Formula  Space group  Case  Method  Result
boron nitride  F-43m  substitutional C impurity at the B site, q = +1  HSE  C-N bond length (4 nearest N atoms) 1.50 Å; harmonic carbon–nitrogen stretch constant for the 4 closest nitrogen atoms 10.0 eV/Å²
wurtzite AlN  P63mc  interstitial C, charge -2  r²SCAN  shortest C–N interatomic distance 1.54 Å; C–N stretching force constant for the nearest N atom 18.8 eV/Å²; shortest C–Al interatomic distance 1.80 Å; C–Al stretching force constant for the nearest Al atom 22.2 eV/Å²; C–Al distance (2nd to 3rd nearest Al atoms) 1.92 Å; k_stretch(C–Al) for the 2nd–3rd closest Al atoms to C 10.7 eV/Å²